compound, space group, case, functional, remark, result, lab value
TaWSi4, C2/m, -, DFT (LDA), -, N(E) within ~0.4 eV of EF 0.250 states/eV per atom, -
InAlO3, R3m, "(11-20) surface, 11.5 Å film", HSEsol, -, electron affinity (EA) 4.5 eV, -
rhombohedral ZrSn3S8, R-3m, "phosphorus substituting for sulfur (next to 3 Sn), site fraction 1/16", DFT (r2SCAN), -, energy of substitution 2.1 eV, -
tetragonal Na2HgO2, I4/mmm, -, PBE+D3(BJ), doubtful: it includes the strain energy of another functional's geometry, formation energy per atom -1.1 eV atom⁻¹, -
tetragonal silver pertechnetate (AgTcO4), I41/a, "(001) surface plane, 5.5 Å thick", DFT (PBE), doubtful: it includes the strain energy of another functional's geometry, E_surf 0.0 J/m^2, -
10H-lead iodide, -, "2D slab, 1L", DFT (PBEsol), -, E_vac − E_VBM 6.4 eV, -
cubic CsRbPdCl6, F-43m, -, DFT (r2SCAN), -, unit-cell parameter a 10.13 Å, -
tetragonal iron (Fe), I4/mmm, "neutral interstitial iron, 32-atom supercell, elemental reference states", DFT (PBE), doubtful, formation enthalpy 4.1 eV, -
trigonal CuSb2AlTe5, P3m1, "neutral tellurium vacancy (site 1 of 5), cell size N_atoms = 36", DFT (LDA), "doubtful: the average over energy may be far from the value at the Fermi level itself, and can even change the other way", N(E) within ~0.4 eV of EF 0.286 states/eV per atom, -
Ag, Fm-3m, "(001) surface, 8.1 Å film", DFT (PBE), -, work function Φ 4.2 eV, "work function 4.64 eV (fcc, single crystal, (001) face)"
trigonal zinc silicon phosphide (ZnSiP2), P3m1, "(11-20) surface plane, 3.7 Å thick", DFT (PBEsol), -, electron affinity (EA) 4.2 eV, -
orthorhombic PbSn3O4, Amm2, "2D slab, number of layers: 2", PBE+D3(BJ), doubtful, electron affinity (EA) 3.9 eV, -
In6Te3Se2S, P3m1, -, DFT (LDA), -, calculated widest band gap in the vicinity of the Fermi level 0.220 eV; calculated energy separation between the highest filled and lowest empty states 0.220 eV, -
orthorhombic GeSnO4, Cmmm, -, DFT (PBE), -, "calculated direct gap Eg,dir 1.002 eV", -
tetragonal BiAlO3, P4mm, -, DFT (PBE), -, calculated band gap Eg 1.9 eV, -
rhombohedral InGaAs2, R3m, "neutral indium antisite on the gallium site (site 1 of 2), 32-atom supercell, elemental reference states", revPBE, doubtful: it includes the strain energy of another functional's geometry, formation enthalpy 0.3 eV, -
orthorhombic WMoTe4, Pmn21, -, PBE+D3(BJ), -, unit-cell parameter a 3.484 Å; length of lattice vector b 6.295 Å; cell length c 13.39 Å; crystal density 8.934 g/cm^3; average nearest-neighbor distance 2.737 Å; average interlayer spacing 6.696 Å, -
tetragonal Nb2WMo2, I4/mmm, -, DFT (PBE), -, N(E) within ~0.2 eV of EF 0.538 states/eV per atom; shear modulus (VRH average) 94.56 GPa; E_Hill 249.6 GPa; second-order elastic constant C11 401.8 GPa; second-order elastic constant C12 152.4 GPa; second-order elastic constant C13 144.8 GPa, -
SnSiO4, -, "(010) film, about 9 Å thick ({100} on the underlying tetragonal axes), with Se for the outermost O", DFT (PBEsol), -, E_vac − E_VBM 5.5 eV, -
(010) monoclinic GaAl3As4 surface, Cm, 8.0 Å thick, DFT (LDA), -, E_vac − E_VBM 5.6 eV, -
(10-10) hexagonal Mg2Zn surface, P-62m, 4.6 Å thick, WC, doubtful: it includes the strain energy of another functional's geometry, E_surf 1.0 J/m^2, -
(100) orthorhombic Sc3CoC4 surface, Immm, 5.1 Å thick, DFT (LDA), -, N(E) within ~0.2 eV of EF 0.931 states/eV per atom, -
monoclinic molybdenum sulfide selenide (MoSeS), C2/m, "2D slab, number of layers: 2", optB86b-vdW, doubtful, electron band mass 0.74 m₀, -
pyrargyrite Ag3SbS3, R3c, "Si substituting for Sb, 1 in 4", DFT (LDA), -, unit-cell parameter a 10.12 Å; cell length c 9.395 Å; mean distance between the dopant and its 3 nearest neighbours 2.250 Å; atomic volume change ΔΩ/Ω0 -2.885 %, -
monoclinic MoRu2IrO8, Pm, -, DFT (PBEsol), doubtful: the cell isn't fully relaxed, N(E) within ~0.4 eV of EF 0.627 states/eV per atom; largest local magnetic moment (spin contribution) 0.000 Bohr magnetons; ΔH_mix relative to Ru3IrO8 (P2/m) and Mo3IrO8 (P2/m) -15.77 meV/atom, -
BaCu2As2, I4/mmm, "Co substituting for Cu, 1 in 10", DFT (PBEsol), -, N(E) within ~0.4 eV of EF 0.471 states/eV per atom, -
lautite (CuAsS), Pnma, "(010) surface plane, 3.8 Å thick", SevenNet-0 (machine-learned potential), -, E_surf 0.3 J/m^2, -
triclinic Sn3Se2S4, P-1, "2D slab, 1L", PBE+D3(BJ), -, E_vac − E_VBM 6.4 eV, -
monoclinic PtSSe, P21/m, -, PBE+D3(BJ), -, calculated band gap Eg 0.0 eV, -
(11-20) rhombohedral KInS2 surface, R-3m, 7.9 Å thick, DFT (PBE), -, electron affinity (EA) 2.8 eV, -
tetragonal CuAuSn, I4/mmm, -, DFT (PBEsol), -, unit-cell parameter a 4.083 Å; cell length c 12.82 Å; crystal density 11.79 g/cm^3; average nearest-neighbor distance 2.676 Å; minimum nearest-neighbour distance 2.647 Å, -
(100) tetragonal PdPt surface, P4/nmm, 5.5 Å thick, DFT (PBE), doubtful: it includes the strain energy of another functional's geometry, E_surf 1.8 J/m^2, -